| Crystal | Theory | Shortest distance to an Au atom at the most stable adsorption site [angstrom] | Height above the topmost atom of the clean surface at the most stable adsorption site [angstrom] | net Bader charge at the lowest-energy adsorption site [e] | Unsigned Hirshfeld spin moment of the adatom in its ground-state adsorption site [μB] | hcp−fcc hollow-site energy difference [eV] |
|---|---|---|---|---|---|---|
| a single Au adatom on Au(111) | r2SCAN+rVV10 | 2.68 | 1.98 | -0.08 | 0.00 | 0.040 |